* UCu<sub>4</sub>Al<sub>8</sub> [I4/mmm, No. 139], Fe incorporated on the Cu sublattice, 1-in-8 replacement: rVV10 (remark: doubtful: it includes the strain energy of another functional's geometry) substitution energy E<sub>sub</sub> -0.63 eV
* Mg<sub>2</sub>Cu<sub>2</sub>HfSiO<sub>8</sub> [C2/m, No. 12]: r²SCAN crystallographic density D<sub>x</sub> 5.719 g/cc, mean nearest-neighbor separation 1.881 angstrom, lattice parameter along the a axis 10.22 angstrom, unit cell dimension b 5.897 angstrom, c lattice constant 5.858 angstrom, conventional-cell β 123.0 degrees
* La<sub>3</sub>AgO<sub>6</sub> [P2/m, No. 10], (110) surface plane, thickness t = 6.4 Å: PBEsol ionization energy 5.42 eV
* Hf<sub>2</sub>TiCrN<sub>4</sub> [I-4m2, No. 119], neutral Cr-site vacancy, 32-site supercell, all Δμ = 0 relative to the elemental phases: r²SCAN (remark: doubtful) defect formation enthalpy ΔH<sub>f</sub> -0.42 eV
* BeZnCuGaS<sub>4</sub> [I-4, No. 82]: PBEsol bulk modulus B<sub>0</sub> 88 GPa
* CaYAgAl [F-43m, No. 216], neutral Ag-site vacancy, 32-site supercell: HSE12 D(E) averaged from about 0.4 eV below to about 0.4 eV above E<sub>F</sub> 0.413 states/eV per atom
* Ag2BeGeSe4 [I-4]: HSE06 calculated maximum gap around the Fermi energy 1.730 eV, calculated ε(lowest unoccupied) − ε(highest occupied) 1.730 eV
* Cd<sub>5</sub>OS<sub>4</sub> [I-4m2, No. 119]: r²SCAN E<sub>f</sub> -0.87 eV/atom
* VRu4Ge3 [I4/mmm], (100) surface, 8.4 Å film: HSE06 magnetization M 0.02 μB/atom
* TiPdIn, (10-10) film, about 8 Å thick, with Ga for the outermost In: optB88-vdW workfunction 5.02 eV
* Y3Ag2In [P4/mmm], (101) surface, 13.7 Å film: LDA D(E) averaged from about 0.2 eV below to about 0.2 eV above E<sub>F</sub> 0.985 states/eV per atom
* Pb<sub>3</sub>Bi<sub>2</sub>S<sub>6</sub> [P-1, No. 2]: r²SCANh calculated maximum gap around the Fermi energy 1.272 eV, calculated ε(lowest unoccupied) − ε(highest occupied) 1.272 eV